crystal, space group, system, method, remark, result
Cs3IrO4, I4/mmm, "Ru substituting for Ir, 1 in 4", r²SCAN+rVV10, -, net μ_spin per cell 7 μB; largest atomic spin magnetic moment 0.787 μB
CrMoN₄Ta₂, "P6̄m2, no. 187", "(112̄0) facet, 4.2 Å thick layer", HSE12s, doubtful: this k-mesh is coarse for a metal, work function 3.74 eV
Bi₃SbY₄, "P2/c, no. 13", -, DFT-PBEsol, -, VRH shear modulus G 33.83 GPa; E_Hill 85.61 GPa; Poisson's ratio (Hill) 0.265
Mg₅O₆Zn, "R32, no. 155", "neutral V_Mg (site 1 of 2), 48-atom simulation cell", DFT (LDA), "doubtful: the moment doesn't fit the electron count, so bands are partly filled on this k-mesh", net μ_spin per cell 1.5 μB; largest atomic spin magnetic moment 0.202 μB
Ga₂In₆Se₇Te, "Cm, no. 8", -, r²SCAN+D3(BJ), -, m_e* 0.13 m₀
fcc Fe, Fm-3m, "Co substituting for Fe, 6.25% Co", DFT (r2SCAN), -, "unit cell dimension a 3.640 Å; ⟨d_NN⟩ (dopant site, 12-fold coordination) 2.567 Å; relative change in mean atomic volume -0.612 %"
Ru₅V₄Zr, "P4/mmm, no. 123", "(110) facet, 8.4 Å thick layer", DFT (r2SCAN), -, work function 4.57 eV
MoTa₉, "C2/m, no. 12", -, MACE-MPA-0 (machine-learned potential), -, VRH shear modulus G 40.78 GPa; E_Hill 115.1 GPa; max. Γ phonon freq. (computed cell) 166.1 cm-1; Poisson's ratio (Hill) 0.411; polycrystalline P-wave velocity 4.111 km/s; transverse sound velocity v_t of the polycrystalline aggregate 1.599 km/s